* yttrium platinum phosphide (YPt₃P) (P4mm), (001) biaxial strain, ε = -2%: PET-MAD-S 1.6 (machine-learned potential) strain energy 9.531 meV per atom, ⟨σ_∥⟩ (tension positive) -4.658 GPa
* Br4 Rb2 Se1 (I4/mmm), (110) biaxial strain, ε = +1%: DFT-PBEsol strain energy 0.422 meV per atom, ⟨σ_∥⟩ (tension positive) 0.178 GPa